First-principles data

Calculations on FeHgO [C2/m] (spins alternating (010) planes) with GGA-PBEsol yield a magnetization M of 0.00 Bohr magnetons per atom.
Calculations on RaMnSeO6 [P312] (at 6 GPa) with GGA-PBEsol yield a magnetization M of 0.33 Bohr magnetons per atom.